First-principles data

## Ru3Ba2O9 [I23]
r²SCAN results
remark: has imaginary modes; may be too low, without LO-TO splitting
maximum phonon wavenumber: 689 1/cm

## Ge2SbSe3 [P2_1/m], at a temperature of 300 K
r²SCAN+rVV10 results
cutoff frequency for 50% of the phonon heat transport in 100 nm grains: 47 1/cm
cutoff frequency for 90% of the phonon heat transport in 100 nm grains: 100 1/cm

## Ba7GeB6O18 [R-3], at a temperature of 300 K
r²SCAN results
cubic anharmonic force as a percentage of the harmonic force at classical thermal displacements: 14
four-phonon share of heat-carrying phonon scattering in per cent: 12
percentage of κ_lat carried by phonon coherences: 26

## ZnGeAsP [I2_12_12_1]
r²SCAN results
strongest infrared line wavenumber: 351 1/cm
band strength A of the most intense IR absorption: 180 km/mol
sum of infrared (IR) band intensities: 775 km/mol
largest ωLO among the polar modes: 370 1/cm

## KFe(SO4)2·H2O [P21/m]
r²SCAN+U results
root-mean-square displacement of K along one axis at 298 K: 0.143 Å
root-mean-square displacement of Fe along one axis at 298 K: 0.097 Å
root-mean-square displacement of H along one axis at 298 K: 0.235 Å
root-mean-square displacement of S along one axis at 298 K: 0.099 Å
root-mean-square displacement of O along one axis at 298 K: 0.134 Å

## GaCu2BS4 [I-4]
r²SCAN results
closest B–S contact distance: 1.95 Å
closest Cu–S contact distance: 2.26 Å
closest Ga–S contact distance: 2.29 Å

## Ba3Sb2O6 [P-1]
r²SCAN results
average phonon frequency of the Ba atoms: 95 1/cm
average phonon frequency of the Sb atoms: 169 1/cm
average phonon frequency of the O atoms: 344 1/cm

## Pt5Mg2B [I4mm]
r²SCAN results
plasma frequency: 4.3 eV
root-mean-square Fermi velocity: 0.55 ×10⁶ m/s
spin-summed density of states at the Fermi energy: 0.36 per eV per atom
λ: 0.21
transport electron-phonon coupling constant: 0.23
energy below which phonons contribute 50% of the transport coupling constant λtr: 10 meV